Simulation summary

## amorphous SiO2 with 4.1 OH per nm², P atom (in a molecule with no bond to the surface; bonded to 3 O and C) of intact adsorbed BuPO3H2, coverage 0.69 per nm²
HSE06 ΔSCF on r2SCAN+rVV10 geometries results
remark: not checked against measurements; one small patch, and a learned potential made the glass; the surface is metastable, as it has a lower form
core-level P 2p3/2 binding-energy shift (relative to P bonded to 3 O and C in gaseous BuPO3H2): 0.16 eV

## Pca21-phase HfO$_{2}$ with Ce on 12.5% of cation sites, the Ce dopants taking adjacent cation planes normal to the polar phase's c axis in succession, Hf$_{28}$Ce$_{4}$O$_{64}$ supercell, zero stress
r2SCAN+rVV10 results
volume per cation site: 34.13 Å3
average polar anion displacement relative to the fluorite structure: 0.267 Å